Simulation summary

rhombohedral perovskite BiAlO3, Te substitutional on Al, site fraction 1/8 by AM05 (remark: doubtful: it includes the strain energy of another functional's geometry) → substitutional energy 8.91 eV